First-principles data

## Ge (Fd-3m) with P on 1.56% of the Ge sites (6.8×10²⁰ cm⁻³), periodic array of neutral dopants, at the undoped r2SCAN lattice, no spin-orbit coupling, conduction band edge taken at L
TASK on r²SCAN geometries results
remark: not checked against measurements
free-electron count per dopant: 1